a-InZnO (In:Zn = 1:3), Zn atom (with a share of the trapped electrons; neighbours O at 1.91, 1.99 and 1.99 Å; nearest metal In at 2.62 Å; 4.74 Å from the defect) at interstitial H (charge -1; as a hydroxyl; nearest metals Zn at 2.3 Å, Zn at 2.5 Å, Zn at 2.7 Å, In at 2.7 Å and In at 2.7 Å) / HSE06 on r2SCAN geometries (remark: such values missed their lab check; a learned potential made the glass; it may ionize in a larger cell; metals trap two of the electrons, and in HSE06 such forms are almost never as stable as charge +1; the sign means little, as η is near 1) / ⁶⁷Zn quadrupole coupling C_Q (eQV_zz/h): 20.6 MHz / quadrupole asymmetry parameter η: 0.96
a CuInP2S6-type monolayer of CuSbP2Se6, in a form with the mobile ion in the middle plane, moved towards the other metal, on the polar form's lattice / r2SCAN+rVV10 (remark: not checked against measurements) / total energy referenced to the polar configuration: 8.26 meV per 10-atom cell
Si(001)-(2×1) surface terminated with chlorine except at the reaction site, band of the symmetric Si-Cl stretch of Cl bonded to Si (mixed with the Si-Si stretch of SiH bonded to two Cl and Si; one mode per cell) at the reacting site after the step SiHCl3(g) → SiHCl2* + Cl* (at the two atoms of one dimer (bare Si and bare Si)), cell covering 2.4 square nanometres / r2SCAN+rVV10 (remark: the product may have lower forms) / harmonic vibrational frequency: 549 cm-1 / harmonic wavenumber after deuteration (H → D): 527 cm-1
polar o-ZrO₂ with 6.25% of the cations replaced by Pr and 1.56% of the O sites left vacant as compensation, no applied stress, one quasirandom Zr₃₀Pr₂O₆₃ supercell, single-domain homogeneous reversal by way of the T phase (P4_2/nmc) / r2SCAN+rVV10 (remark: 4f levels left out) / V/N_cation at the transition state: 34.55 Å3 / calculated band gap (at the transition state): 3.9 eV
zinc-blende GaAs (space group F-43m), Ta on Ga's site, net spin 0 μB at charge +2 and 1 μB at charge +1 / HISS (remark: such values missed their lab check) / E_rel (q = +2, from the q = +1 geometry): 0.14 eV / Huang-Rhys parameter for charge state +2, from the relaxed geometry of charge state +1: 6.0 / effective phonon energy ħΩ in charge state +2, along the +2/+1 configuration coordinate: 22 meV / E_rel (q = +1, from the q = +2 geometry): 0.14 eV / Huang-Rhys parameter for charge state +1, from the relaxed geometry of charge state +2: 5.9 / effective phonon energy ħΩ in charge state +1, along the +2/+1 configuration coordinate: 23 meV
Ge-I, complex formed by a substitutional P impurity and a substitutional C impurity, overall spin moment 0 μB when the defect charge is +1, 1 μB when it is 0 / HISS (remark: a lower electronic state was found; the pair isn't bound at some charges; from an extrapolated curve; such values missed their lab check) / E_rel (q = 0, from the q = +1 geometry): 0.83 eV
reaction of MoCl₃F₃ with HCl to form MoCl₄F₂ and HF in the gas phase / ωB97M-V//ωB97X-D3(BJ) (remark: this method missed its lab check on transition metals' reaction enthalpies) / 298 K reaction enthalpy: 26.2 kJ mol⁻¹ / reaction Gibbs free energy (T = 100 °C, p = 1 bar): 31.5 kJ mol⁻¹ / reaction Gibbs free energy (T = 200 °C, p = 1 bar): 33.1 kJ mol⁻¹ / reaction Gibbs free energy (T = 300 °C, p = 1 bar): 34.6 kJ mol⁻¹ / reaction Gibbs free energy (T = 400 °C, p = 1 bar): 36.2 kJ mol⁻¹
amorphous In-Zn oxide (In:Zn = 1:1), O atom (bonded to 2 In and 2 Zn; 3.19 Å from the defect) at an O vacancy with one H 2.2 Å away (charge -1; as H on metal; the missing O was bonded to 2 In and 1 Zn; the metals nearest to the vacant site are In at 1.6 Å, In at 1.8 Å, Zn at 2.3 Å, In at 3.2 Å and In at 3.3 Å) / HSE06 on r2SCAN geometries (remark: such values missed their lab check; a learned potential made the glass; the structure isn't a minimum in HSE06; it may ionize in a larger cell; metals trap two of the electrons, and in HSE06 such forms are almost never as stable as charge +1; the sign means little, as η is near 1) / ¹⁷O quadrupole coupling C_Q (eQV_zz/h): 2.06 MHz
a-HfO₂ on a-InGaZnO₄, O atom (bonded to 2 Zn at 1.90 Å and 1 In at 2.01 Å; 2.5 Å from the defect's centre; 0.3 Å into the amorphous InGaZnO4 from the interface) at an O vacancy (charge 0; 2.4 Å into the amorphous InGaZnO4 from the interface) in a stack / HSE (remark: one small model of the interface; includes a wider rearrangement of the stack; atoms move off their sites) / IAO partial charge on O in the ground state: -1.14 e
amorphous Ga2O3, one Ne atom, at one cell's lowest site, centred 2.72 Å from the nearest atom of the undisturbed glass, closest contact Ne to O 2.78 Å / r2SCAN on r2SCAN+rVV10 geometries (remark: not checked against measurements; a learned potential made the glass) / solution energy E_sol (gas-phase reference, negative = bound): 0.03 eV
surface reaction W(CH₃)₆_ad → W(CH₂)(CH₃)₅_ad + H_ad on Si-terminated WSi₂(112) (tetragonal phase) in the presence of 4.8 coadsorbed I per nm², 1.24 nm² of surface per periodic cell / RPBE//rev-vdW-DF2 (remark: the surface itself rearranges; the layer rearranges into a higher form than its reference, and a lower one may exist; a lower path, on which other bonds change too, may exist; only an estimate, as no saddle converged; the reactant is unbound in this method, so this means little) / Ea from the adsorbed reactant: 3.94 eV
fluorinated wurtzite ZnO(10-10) with 11.9 F per nm², surface Zn atom (bonded to 3 F and O, and to F of the adsorbate; 1.2 Å below the adsorbate-free surface's top heavy atom) beside reacted NF3 (split into NO (with O from the slab, with no bond to the surface) and 3 × F (on Zn)), surface concentration Γ = 0.75 nm⁻² / r2SCAN ΔSCF on r2SCAN+rVV10 geometries (remark: its lab check passed, but had no case like this; the surface is metastable, as it has a lower form; its calibration, in a metal, may not carry over; other products may be lower) / Zn 2p3/2 BE (vs. E_vac of the adsorbate-free surface, one-point calibration to experiment): 1028.55 eV
reaction Ru(EtCp)(dmpd)* → Ru(cyclo[C(CH2CH3)CCHCHCH])(dmpd)* + H* on Ru(10-15) precovered with 11.8 H per nm², 1.69 nm² cell, dmpd: 2,4-dimethylpentadienyl / harmonic transition-state theory on optB88-vdW//rev-vdW-DF2 (remark: the same calculation in rev-vdW-DF2 missed its lab check on clean surfaces' barriers; the barrier may be far too high, as the path may not begin at the reactant's lowest pose; may be too fast, as any rise to the separated fragments isn't counted) / log10 of the forward rate coefficient in s⁻¹ at 200 °C: 1.5 / log10 of the forward rate coefficient in s⁻¹ at 300 °C: 3.5 / log10 of the forward rate coefficient in s⁻¹ at 400 °C: 4.9 / base-10 logarithm of the reaction probability per incident gas molecule at 300 °C, if not blocked by the layer: 0.0
gaseous InMe(OAc), name: (acetato)(methyl)indium / binary-encounter-Bethe (BEB) theory on Hartree-Fock orbitals with an ωB97M-V threshold (remark: this method missed its lab check) / maximum total electron ionization cross section σ_max: 13.6 Å²
ZB InP, P-site Cl, neutral charge state, relaxed off-site Cl, interstitial-vacancy-like configuration / r2SCAN + T-matrix (remark: not checked against measurements; rough, as an atom is too loosely held to be harmonic) / lowest phonon scattering resonance frequency (sharp or broad) from phase-shift analysis: 1.2 THz
α-cristobalite SiO2(101) with 4.9 single silanols per nm², band of the Si-O stretch of O bonded to Hf and Si (mixed with the Hf-O stretch of O bonded to Hf and Si; one mode per cell) at the reacting site after the step O-Hf(C5H5)(NMe2)(OH)* + H2O → O-Hf(C5H5)(OH)2* + HNMe2 (earlier: HfCp(NMe2)3 binds at O-H and loses NMe2 as HNMe2, then H2O replaces the grafted group's NMe2 with OH, releasing HNMe2), 1.6 nm² cell / GGA-PBEsol (remark: such values missed their lab check in r2SCAN+rVV10; the product may have lower forms) / harmonic vibrational frequency: 1032 cm-1
c-CeO₂(100) (fluorite, Fm-3m, free-standing slab, 6 cation layers), in-plane cell optimized, areas taken as A0 (as cut), no surface passivation / r2SCAN+rVV10 (remark: not checked against measurements) / average surface M–O_2c bond length: 2.14 angstrom / ⟨q_Bader⟩ of surface O_2c: -1.11 e / average surface M–O_4c bond length: 2.36 angstrom / ⟨q_Bader⟩ of surface O_4c: -1.23 e
the reaction Co(CO)4(g) + SiH3N(CH3)2(g) → CoSi(s) + CH3NCH2(g) + 4 CO(g) + 2 H2(g) / optB88-vdW//rev-vdW-DF2 (remark: this method missed its lab check, putting depositions too far uphill) / reaction energy (electronic): 2.63 eV / free energy change of the reaction at 200 °C, 1 bar of each gas: -0.79 eV / free energy change of the reaction at 300 °C, 1 bar of each gas: -1.42 eV / free energy change of the reaction at 400 °C, 1 bar of each gas: -2.04 eV
vapor-phase ligand metathesis of WO(CH₃)₃F with Al(CH₃)₃ giving WO(CH₃)₄ and Al(CH₃)₂F / transition-state theory with Eckart tunneling on PBE0-D3(BJ)//ωB97X-D3(BJ) (remark: not checked against measurements; a lower saddle may exist; overstated, as the saddle lies below the reactants) / base-10 logarithm of the limiting high-pressure rate constant k∞ in cm³ molecule⁻¹ s⁻¹ at 100 °C: -13.7 / base-10 logarithm of the limiting high-pressure rate constant k∞ in cm³ molecule⁻¹ s⁻¹ at 200 °C: -14.0 / base-10 logarithm of the limiting high-pressure rate constant k∞ in cm³ molecule⁻¹ s⁻¹ at 300 °C: -14.2 / base-10 logarithm of the limiting high-pressure rate constant k∞ in cm³ molecule⁻¹ s⁻¹ at 400 °C: -14.3
zinc-blende ZnS (space group F-43m), N on S's site, net spin 0 μB at charge +1 and 1 μB at charge 0 / HSE (remark: it has rearranged away from the named sites; from an extrapolated curve; such values missed their lab check) / E_rel (q = +1, from the q = 0 geometry): 0.97 eV
cubic BAs (space group F-43m), interstitial Ar / r²SCAN (remark: the spin is unsure; a lower state may be missing) / no. of unpaired electrons for defect charge +1: 1 / no. of unpaired electrons for defect charge 0: 0.0 / m_loc(Ar), q = +1, PAW-sphere projection: 0.04 μ_B
layered hexagonal (held flat) ZnO with Ce on 4.17% of the cation sites and compensating vacancies on 4.17% of the cation sites, stress-free, one quasi-random Zn44Ce2O48 cell / HSE06 on r2SCAN+rVV10 geometries (remark: this method missed its lab check) / calculated band gap (counting any defect levels): 2.8 eV
ferroelectric orthorhombic HfO₂, complex formed by Hf-site Si and O-site C, charge -1, spin 1/2, on the O site with 4 Hf at a mean 2.18 Å, about C1 symmetry, nucleus: Hf with 6 O at 2.04 to 2.35 Å and 1 C at 2.33 Å, 2.33 Å from the atom with the most spin / r2SCAN on HSE06 geometries (remark: this charge is never the stable one; the electron may be partly the host's own) / Voronoi spin population of the atom: 0.041 electrons
a single Co adatom on Mo(110) with Cr in a quarter of its top layer / r2SCAN+rVV10 (remark: this method missed its lab check on metal adatoms; functionals disagree on its spin; the added element's arrangement is assumed) / Ead, free-atom reference (negative for exothermic adsorption): -4.217 eV
Si2N2O (space group Cmc21), B on Si's site next to F on O's site, charge -1, spin 1/2, about C1 symmetry, nucleus: N with 3 Si at 1.69 to 1.79 Å, 1.79 Å from the atom with the most spin / HSE (remark: this charge is never the stable one) / principal component of A(¹⁴N) with the smallest absolute value: 8.86 MHz / intermediate-magnitude principal value of the ¹⁴N hyperfine tensor: 8.96 MHz / A(¹⁴N) principal value (largest in magnitude): 12.7 MHz / core polarisation term of the ¹⁴N isotropic HFCC: -0.91 MHz
the reaction SiF3* → SiF2* + F* on Rh(100) / rev-vdW-DF2 (remark: not checked against measurements) / energy change of the surface reaction, each species adsorbed on its own: 0.69 eV
sapphire (Al₂O₃), complex formed by an O vacancy defect and O-site N, overall spin moment 1 μB when the defect charge is 0, 0 μB when it is -1 / HSE (remark: such barriers missed their lab check, and real ones can be far lower) / classical electron capture barrier at charge 0 from the configuration coordinate diagram: 0.69 eV / Marcus barrier for electron capture in charge state 0: 0.52 eV / Marcus barrier for hole capture in charge state -1: 1.41 eV
isolated Co adatom at the A-type step (square microfacet) of Zn(0001) / RPBE (remark: the same calculation in r2SCAN+rVV10 missed its lab check on metal adatoms; the adatom is metastable, as it's lower once it enters or rearranges the surface) / Ead at the lower side of the step edge (isolated-atom reference, negative = stable): -2.949 eV
W (space group #223), Zn diffusing interstitially / optB86b-vdW on r2SCAN geometries (remark: not checked against measurements) / formation energy of the highest transition state for Zn migration, referenced to bulk Zn: 6.88 eV
HfO₂-on-SiO₂ dielectric stack on the (001) surface of silicon, O atom (bonded to 3 Hf at 2.04 to 2.10 Å; 2.5 Å from the defect's centre; 3.3 Å into the amorphous HfO2 from the SiO2/HfO2 interface nearest the channel's upper face) at an O vacancy (charge 0; 1.1 Å into the amorphous HfO2 from the SiO2/HfO2 interface nearest the channel's upper face) in a stack / HSE06 ΔSCF (remark: atoms' shifts narrowly missed their lab check; one small model of the interface; includes this model's interface dipole) / ΔBE of O 1s (reference: mean line inside the a-SiO₂ on top of the channel, defect absent): -1.57 eV
F⁻-assisted reaction SiF₃-OSi(OH)₃ + H2O (aq, Si-O cleavage, SiO₂ cluster model), 3 extra explicit H2O, [etchant] = 1 M, associative pathway / LC-ωPBE-D3(BJ)/SMD//B3LYP-D4 (remark: this method missed its lab check) / relative free energy of the product complex (PC) at 25 °C, with the sum of the isolated reactants set to zero: -18.0 kJ mol⁻¹
4H-SiC (space group #186), complex formed by interstitial H and Si-site vanadium, 4H polytype, charge -2, spin 1, on the quasi-cubic site of Si, about Cs symmetry, nucleus: Si with 4 C at 1.84 to 1.96 Å and 1 H at 1.86 Å, 2.97 Å from the atom with the most spin / HSE (remark: the isotropic part lacks core polarization) / ²⁹Si A-tensor principal component of least magnitude: -13.1 MHz / intermediate-magnitude principal value of the ²⁹Si hyperfine tensor: -13.4 MHz / largest-magnitude principal component of A(²⁹Si): -15.3 MHz